Simulation summary

With r²SCAN, we obtain for Ti2Al3 (Fdd2) an E_form of -0.42 eV atom⁻¹.